Computed values

Calculations on the reaction [C2H2O2]H* + RuO4 → [C2H2O2]ORuO2(OH)* at a full inhibitor layer of acetic acid (bound by AcOH + OH* → C2H3O2* + H2O; 3.4 per nm²), less one molecule per cell, on amorphous SiO2 with 4.1 OH per nm² (1.45 nm² cell) with r2SCAN+rVV10 (remark: one patch of a glass that a learned potential made; the slab has a lower form) yield a H–O distance of the forming or breaking bond in the activated complex of 1.07 angstrom, a C–O distance of the forming or breaking bond in the activated complex of 2.42 angstrom and a C–H distance of the forming or breaking bond in the activated complex of 1.61 angstrom. Calculations on the reaction [CH2O3S]H* + RuO4 → [CH2O3S]ORuO2(OH)* at a full inhibitor layer of methanesulfonic acid (bound by MeSO3H → CH3SO3* + ½ H2; 5.7 per nm²) on bare (0001) face of ruthenium (1.57 nm² supercell) with r2SCAN+rVV10 yield a H–O distance of the forming or breaking bond in the activated complex of 0.98 angstrom, a C–O distance of the forming or breaking bond in the activated complex of 2.54 angstrom and a C–H distance of the forming or breaking bond in the activated complex of 2.54 angstrom. With r2SCAN+rVV10, we obtain for the reaction N-H* + Hf(MeCp)2Me(OMe) → N-Hf(MeCp)2Me* + MeOH (Hf(MeCp)2Me(OMe) = methoxo(methyl)bis(methylcyclopentadienyl)hafnium) at a full inhibitor layer of acetylacetone (enol) (bound by Hacac + NH2* → C5H7O2* + NH3; 3.4 per nm²), less one molecule per cell, on a-Si3N4 surface bearing 4.3 NH2 groups and 4.3 NH groups per nm² (1.16 nm² supercell) (remark: a spectator ligand has slipped on or left its metal; one patch of a glass that a learned potential made; the slab has a lower form) a H–O distance of the forming or breaking bond in the activated complex of 0.97 angstrom, a Hf–N distance of the forming or breaking bond in the activated complex of 2.32 angstrom, a N–H distance of the forming or breaking bond in the activated complex of 2.21 angstrom and a Hf–O distance of the forming or breaking bond in the activated complex of 2.27 angstrom. Calculations on the reaction O-H* + Hf(MeCp)2Me(OMe) → O-Hf(MeCp)2Me* + MeOH (Hf(MeCp)2Me(OMe) = methoxo(methyl)bis(methylcyclopentadienyl)hafnium) at a full inhibitor layer of butanethiol (bound by BuSH + OH* → C4H9S* + H2O; 3.3 per nm²), less one molecule per cell, on amorphous HfO2 surface with an OH density of 6.7 nm⁻² (1.19 nm² supercell) with r2SCAN+rVV10 (remark: one patch of a glass that a learned potential made) yield a min of the two reacting H-O distances at the TS of 1.18 angstrom, a transition-state H-O distance of the reacting pairs, longer of the two of 1.27 angstrom, a min of the two reacting Hf-O distances at the TS of 2.16 angstrom and a transition-state Hf-O distance of the reacting pairs, longer of the two of 2.35 angstrom.